Calculations on the aqueous conversion of [Hf(HPO4)2(OH)(H2O)2]⁻ (pentagonal bipyramidal, singlet, ligand bound by 4 phosphoryl O, protonated at phosphoryl O ×2) to [Hf(HPO4)(H2PO4)(OH)2(H2O)3]⁻ (pentagonal bipyramidal, singlet, ligand bound by 2 phosphoryl O, protonated at phosphoryl O ×3) (balanced by liquid water; ligand, in any protonation state: phosphate) with PBE0-D3(BJ)/SMD//B3LYP-D4 with no outer waters (remark: not checked against measurements) yield a ΔG°(25 °C) of 13.7 kJ mol⁻¹.

Calculations on the aqueous conversion of [Pt(CH2N5)(OH)(H2O)2] (square planar, singlet, ligand bound by 1 ring N) to [Pt(CH3N5)(OH)2(H2O)] (square planar, singlet, ligand bound by 1 ring N, protonated at ring N) (balanced by liquid water; ligand, in any protonation state: 5-aminotetrazolate) with PBE0-D3(BJ)/SMD//B3LYP-D4 with no outer waters (remark: not checked against measurements) yield a ΔG°(25 °C) of 5.0 kJ mol⁻¹.

Calculations on the aqueous conversion of [MoO(NO3)(OH)2(H2O)2] (distorted octahedral, doublet, ligand bound by 1 O) to [MoO(NO3)(OH)2(H2O)] (octahedral, doublet, ligand bound by 2 O) (balanced by liquid water; ligand, in any protonation state: nitrate) with PBE0-D3(BJ)/SMD//B3LYP-D4 with no outer waters (remark: not checked against measurements) yield a ΔG°(25 °C) of -5.4 kJ mol⁻¹.

With PBE0-D3(BJ)/SMD//B3LYP-D4 with no outer waters, we obtain for the aqueous conversion of [Bi(C2H5O7P2)(H2O)4] (roughly pentagonal bipyramidal, singlet, ligand bound by 1 alcohol O and 2 phosphoryl O, protonated at phosphoryl O ×2) to [Bi(C2H5O7P2)(H2O)3] (square pyramidal, singlet, ligand bound by 2 phosphoryl O, protonated at alcohol O and phosphoryl O) (balanced by liquid water; ligand, in any protonation state: 1-hydroxyethane-1,1-diphosphonate) (remark: not checked against measurements) a ΔG°(25 °C) of 3.0 kJ mol⁻¹.

With ωB97M-V/SMD//B3LYP-D4 with 12 explicit outer waters and a learned potential's vibrations, we obtain for the aqueous conversion of [Y(C6H5O2)(H2O)6]²⁺ (dodecahedral, singlet, ligand bound by 1 phenolic O and 1 phenolic OH, protonated at coordinated phenolic O) to [Y(C6H5O2)(H2O)7]²⁺ (square antiprismatic, singlet, ligand bound by 1 phenolic O, protonated at phenolic O) (balanced by liquid water; ligand, in any protonation state: catecholate) (remark: not checked against measurements; unsure by about 10 kJ/mol) a ΔG°(25 °C) of 25.0 kJ mol⁻¹.

With LC-ωPBE-D3(BJ)/SMD//B3LYP-D4 with no outer waters, we obtain for the aqueous conversion of [Pb(C3H2O4)(OH)(H2O)2]⁻ (distorted seesaw, singlet, ligand bound by 1 carboxyl O) to [Pb(C3H2O4)(OH)]⁻ (trigonal pyramidal, singlet, ligand bound by 2 carboxyl O) (balanced by liquid water; ligand, in any protonation state: malonate) (remark: not checked against measurements) a ΔG°(25 °C) of -36.4 kJ mol⁻¹.

With ωB97M-V/SMD//B3LYP-D4 with no outer waters, we obtain for the aqueous conversion of [Hf(C6H4O2)(H2O)6]²⁺ (dodecahedral, singlet, ligand bound by 2 phenolic O) to [Hf(C6H4O2)(H2O)5]²⁺ (capped trigonal prismatic, singlet, ligand bound by 2 phenolic O) (balanced by liquid water; ligand, in any protonation state: catecholate) (remark: not checked against measurements) a ΔG°(25 °C) of 1.5 kJ mol⁻¹.

With ωB97M-V/SMD//B3LYP-D4 with no outer waters, we obtain for the aqueous conversion of [TeO(C2O4)(OH)4]²⁻ (octahedral, singlet, ligand bound by 1 carboxyl O) to [TeO2(C2O4)(OH)2]²⁻ (octahedral, singlet, ligand bound by 2 carboxyl O) (balanced by liquid water; ligand, in any protonation state: oxalate) (remark: not checked against measurements) a ΔG°(25 °C) of 2.4 kJ mol⁻¹.

With ωB97M-V/SMD//B3LYP-D4 with no outer waters, we obtain for the aqueous conversion of [TeF3(OH)] (seesaw, singlet) to [TeF3(OH)(H2O)] (square pyramidal, singlet) (H₂O(l) used to balance the equation) (remark: not checked against measurements) a ΔG°(25 °C) of 4.7 kJ mol⁻¹.

With ωB97M-V/SMD//B3LYP-D4 with no outer waters, we obtain for the aqueous conversion of [TiO(C2H4O2)(OH)2]²⁻ (distorted square pyramidal, singlet, ligand bound by 2 alcohol O) to [TiO(C2H5O2)(OH)3]²⁻ (square pyramidal, singlet, ligand bound by 1 alcohol O, protonated at alcohol O) (balanced by liquid water; ligand, in any protonation state: ethylene glycol) (remark: not checked against measurements) a ΔG°(25 °C) of 10.3 kJ mol⁻¹.

With r²SCAN-D4/SMD//B3LYP-D4 with no outer waters, we obtain for the aqueous conversion of [CoI2(H2O)4] (octahedral, quartet) to [CoI2(H2O)3] (trigonal bipyramidal, quartet) (H₂O(l) used to balance the equation) (remark: not checked against measurements) a ΔG°(25 °C) of -2.8 kJ mol⁻¹.

With r²SCAN-D4/SMD//B3LYP-D4 with no outer waters, we obtain for the aqueous conversion of [Ag(C2O4)(OH)]²⁻ (linear, singlet, ligand bound by 1 carboxyl O) to [Ag(C2O4)(OH)]²⁻ (T-shaped, singlet, ligand bound by 2 carboxyl O) (ligand, in any protonation state: oxalate) (remark: not checked against measurements) a ΔG°(25 °C) of 8.2 kJ mol⁻¹.

Calculations on the aqueous conversion of [Sn(SO4)2]²⁻ (distorted pyramidal, with the ion at the apex, singlet, ligand bound by 4 sulfuryl O) to [Sn(SO4)2(H2O)]²⁻ (seesaw, singlet, ligand bound by 3 sulfuryl O) (balanced by liquid water; ligand, in any protonation state: sulfate) with PBE0-D3(BJ)/SMD//B3LYP-D4 with no outer waters (remark: not checked against measurements) yield a ΔG°(25 °C) of 1.0 kJ mol⁻¹.

With r²SCAN-D4/SMD//B3LYP-D4 with no outer waters, we obtain for the aqueous conversion of [Fe(C2H7NO)2(H2O)2]²⁺ (octahedral, quintet, ligand bound by 2 alcohol OH and 2 amine N, protonated at coordinated alcohol O ×2) to [Fe(C2H7NO)2(H2O)3]²⁺ (octahedral, quintet, ligand bound by 1 alcohol OH and 2 amine N, protonated at alcohol O and coordinated alcohol O) (balanced by liquid water; ligand, in any protonation state: ethanolamine) (remark: not checked against measurements) a ΔG°(25 °C) of 15.2 kJ mol⁻¹.

Calculations on the aqueous conversion of [Ru(C6H5O7)(H2O)3]⁻ (octahedral, singlet, ligand bound by 1 alcohol OH and 2 carboxyl O, protonated at coordinated alcohol O) to [Ru(C6H5O7)(H2O)4]⁻ (octahedral, singlet, ligand bound by 1 alcohol OH and 1 carboxyl O, protonated at coordinated alcohol O) (balanced by liquid water; ligand, in any protonation state: citrate) with ωB97M-V/SMD//B3LYP-D4 with no outer waters (remark: not checked against measurements) yield a ΔG°(25 °C) of 35.8 kJ mol⁻¹.

With PBE0-D3(BJ)/SMD//B3LYP-D4 with no outer waters, we obtain for the aqueous conversion of [Ca(C2H5O7P2)(H2O)6]⁻ (distorted capped trigonal prismatic, singlet, ligand bound by 1 phosphoryl O, protonated at alcohol O and phosphoryl O) to [Ca(C2H5O7P2)(H2O)5]⁻ (pentagonal bipyramidal, singlet, ligand bound by 2 phosphoryl O, protonated at alcohol O and phosphoryl O) (balanced by liquid water; ligand, in any protonation state: 1-hydroxyethane-1,1-diphosphonate) (remark: not checked against measurements) a ΔG°(25 °C) of -3.7 kJ mol⁻¹.

Calculations on the aqueous conversion of [Co(C2HO4)(H2O)5]²⁺ (octahedral, singlet, ligand bound by 1 carboxyl O, protonated at carboxyl O) to [Co(C2HO4)(H2O)4]²⁺ (octahedral, quintet, ligand bound by 2 carboxyl O, protonated at carboxyl O) (balanced by liquid water; ligand, in any protonation state: oxalate) with LC-ωPBE-D3(BJ)/SMD//B3LYP-D4 with no outer waters (remark: not checked against measurements) yield a ΔG°(25 °C) of 40.3 kJ mol⁻¹.

With PBE0-D3(BJ)/SMD//B3LYP-D4 with no outer waters, we obtain for the aqueous conversion of [Cd(C3H3O4)(H2O)5]⁺ (octahedral, singlet, ligand bound by 1 carboxyl O, protonated at carboxyl O) to [Cd(C3H3O4)(H2O)4]⁺ (octahedral, singlet, ligand bound by 2 carboxyl O, protonated at carboxyl O) (balanced by liquid water; ligand, in any protonation state: malonate) (remark: not checked against measurements) a ΔG°(25 °C) of 14.7 kJ mol⁻¹.

With PBE0-D3(BJ)/SMD//B3LYP-D4 with no outer waters, we obtain for the aqueous conversion of [Ca(C2H3O2)(OH)(H2O)4] (distorted capped octahedral, singlet, ligand bound by 2 carboxyl O) to [Ca(C2H3O2)(OH)(H2O)5] (capped trigonal prismatic, singlet, ligand bound by 1 carboxyl O) (balanced by liquid water; ligand, in any protonation state: acetate) (remark: not checked against measurements) a ΔG°(25 °C) of 2.5 kJ mol⁻¹.